Crystal  Space group  System  measured  Theory  Calculated bandgap [eV]
B2AsSb  P3m1, trigonal  -2.4% (0001) biaxial strain  -  GW (G0W0@PBEsol)  1.0
nickeline (nickel arsenide)  -  under uniaxial strain of +0.75% in the [11-20] direction  unstrained NiAs (niccolite, P63/mmc): band gap 0 eV (metallic, no gap)  LDA  0.0
In2B3N5  R3m  -  -  PBE  0.0
ordered Cd0.2Zn0.8O  Cm, monoclinic  -  -  HSE06@PBE  2.0
TiVMo2N4  P-6m2, hexagonal  under +1.5% shear between [11-20] and [0001]  -  PBEsol  0.0
In4Se3S  P3m1  P3m1 order with 0% unlike pairs  -  HSE06@PBE  1.0
InI  Cmcm  -  -  HSE06@PBE  1.7
Hf2ZrNbO8  Pmm2, orthorhombic  -  -  rSCAN  0.0